Computed values

Formula  Symmetry  Case  Theory  Remark  E_vac − E_VBM [eV]  experimental value
ordered Cd0.5Zn0.5S  R3m  (11-20) face, 6.0 Å film  PBE+D3(BJ)  -  5.94  -
Mg2PCl  P-6m2  (11-20) face, 6.7 Å film  DFT (PBE)  -  4.85  -
CaCuP  P63/mmc  (11-20) surface, 4.0 Å film  r2SCAN meta-GGA  -  3.83  -
ordered In0.5Ga0.5S0.5Se0.5  R3m  2D form, 2 layers  r2SCAN+D3(BJ)  doubtful  5.81  -
ordered Sn0.5Ge0.5S0.5Te0.5  R3m  (11-20) face, 4.2 Å film  HSE06 hybrid DFT  -  5.22  -
K4ZnPAs  R3m  (11-20) face, 5.6 Å film  DFT (PBEsol)  -  2.11  -
orthorhombic Cd2SnO4  -  (010) face, 5.0 Å film  PBE+D3(BJ)  -  5.62  -
scrutinyite-type SnO2  -  (001) face, 7.9 Å film  r2SCAN meta-GGA  -  7.60  SnO2 (P42/mnm): ionisation energy 8.6 eV
WSeTe  -  2D form  DFT (PBEsol)  -  4.85  -
ordered Cd0.5Hg0.5Se0.5Te0.5  P3m1  (11-20) face, 6.8 Å film  DFT (PBE)  -  5.51  -
ZrHf2S6  -  2D form  DFT (PBEsol)  -  6.31  -
alpha-SnS  Pnma  2D form, 1 layer  r2SCAN+rVV10  -  4.95  SnS (Pnma): ionisation energy 4.71 eV (single crystal, 300 K, XPS)